Calculations on SrPbPBr in Pmm2 with evGW0@r2SCAN yield a calculated min. direct gap of 2.299 eV and a median ħω of optical transitions of 5.190 eV.
Calculations on intermetallic NbRu4Al3 in Cmmm ((100) biaxial strain, ε = -1.6%) with HSE06 yield a mean atomic volume of 13.4 A^3/atom.